Simulation summary

crystal	symmetry	system	method	remark	enthalpy of formation [eV atom⁻¹]
strontium cadmium bismuth antimonide (Sr₂CdBiSb)	Cmc2₁, #36	-	vdW-DF-cx	doubtful: it includes the strain energy of another functional's geometry	-0.86
Y3ScIn4	P4/mmm	-	MACE-MPA-0 (machine-learned potential)	-	-0.48
Au₃Ag₃Al₂ intermetallic	P6̄2m, #189	-	HSE06 hybrid DFT	doubtful: it includes the strain energy of another functional's geometry	-0.24
Ge₂AlTaO₆	R3, #146	ultrathin sheet, 1 monolayer	rev-vdW-DF2	-	-2.33
barium ruthenium oxide (Ba₂Ru₇O₁₈)	P1̄, #2	-	DFT (PBEsol)	-	-1.41
ZrMnZn₂Cu₂ intermetallic	Imm2, #44	-	DFT-LDA	-	-0.09
Ba₃CaMg intermetallic	Cmcm, #63	-	r2SCAN+SOC	-	0.04
Zr₂AuAg intermetallic	P4mm, #99	-	BEEF-vdW	doubtful: it includes the strain energy of another functional's geometry	-0.30
AlGa3Se6	Cm	-	PBEsol+D3(BJ)	doubtful: it includes the strain energy of another functional's geometry	-0.52
CdAlSbSe	R3m, #160	-	r2SCAN meta-GGA	-	-0.55
ordered Cu₂Zn₀.₅Cd₀.₅GeSe₄	Amm2, #38	-	DFT (PBEsol)	-	-0.32
ordered WS₁.₅Te₀.₅	P2/m, #10	ultrathin sheet, 1 monolayer	rVV10	-	-0.55
Hg₃Zn₃Se₄Te₂	Cm, #8	-	DFT (PBEsol)	-	-0.34
HfTa₅Mo₆ intermetallic	Immm, #71	-	PET-MAD-S 1.6 (machine-learned potential)	-	-0.18
NbNi₂Al₅ intermetallic	I4/mmm, #139	-	r2SCAN meta-GGA	-	-0.56
titanium nitride (Ti₃N)	R3̄c, #167	-	PET-MAD-S 1.6 (machine-learned potential)	-	-1.09
IrAl3	P42/mnm	-	DFT-LDA	doubtful: it includes the strain energy of another functional's geometry	-0.57
Ta₂RuCoNi₄ intermetallic	Cmmm, #65	-	rev-vdW-DF2	doubtful: it includes the strain energy of another functional's geometry	-0.34
niobium tungsten selenide (Nb₂WSe₆)	C2/m, #12	-	PET-MAD-S 1.6 (machine-learned potential)	doubtful: it includes the strain energy of another functional's geometry	-0.79
ScMoO₄F	C2/m, #12	-	r2SCAN+D3(BJ)	doubtful: it relaxed to a cell whose proportions differ from the given one's by over 8%	-2.95
K₂SiAs₂	Ibam, #72	-	r2SCAN meta-GGA	-	-0.59
Mo2Pd3	I4/mmm	-	vdW-DF3-opt2	doubtful: it includes the strain energy of another functional's geometry	-0.07
yttrium scandium oxide (Y₄Sc₂O₉)	P2₁/c, #14	-	DFT (PBEsol)	-	-3.52
LaYCo2	Amm2	-	DFT (PBEsol)	-	-0.09